Simulation summary

| formula | space group | theory | result |
|---|---|---|---|
| K3(B12H12)Br | R-3m | r2SCAN | average K vibrational frequency ω_av 80 cm^-1; average B vibrational frequency ω_av 722 cm^-1; average H vibrational frequency ω_av 1386 cm^-1; average Br vibrational frequency ω_av 71 cm^-1 |
| Al10Ge2O19 | Cmc21 | r2SCAN | average Al vibrational frequency ω_av 453 cm^-1; average Ge vibrational frequency ω_av 296 cm^-1; average O vibrational frequency ω_av 520 cm^-1 |
| Zr3AlN | Cmcm | r2SCAN | average Zr vibrational frequency ω_av 177 cm^-1; average Al vibrational frequency ω_av 270 cm^-1; average N vibrational frequency ω_av 463 cm^-1 |
| PbNiF6 | R-3 | r2SCAN+U | average Pb vibrational frequency ω_av 140 cm^-1; average Ni vibrational frequency ω_av 232 cm^-1; average F vibrational frequency ω_av 290 cm^-1 |